Calculated properties

r²SCAN on r²SCAN+rVV10 geometries run on 0.25 ML O(hcp)/Ru(0001)-(2×2), surface Ru atom (bonded to 9 Ru, and to I of the adsorbate; 1.2 Å below the adsorbate-free surface's top heavy atom) beside intact adsorbed SiH2I2, at a coverage of 0.99/nm² (remark: at best metastable, as a reacted form is lower) finished: Bader charge of Ru (ground state) = 0.00 e, Bader charge of Ru (with the core hole, counting its charge) = -0.30 e